| Compound | System | Functional | Remark | Calculated Eg (undoped host) [eV] |
|---|---|---|---|---|
| Sb-doped 2H-MoS2 (P63/mmc) with 1% of S sites substituted (3.7×10²⁰ cm⁻³) | layered bulk, neutral dopants in a periodic supercell, undoped r2SCAN+rVV10 lattice parameters, without SOC | r²SCAN on r²SCAN+rVV10 geometries | not checked against measurements | 1.030 |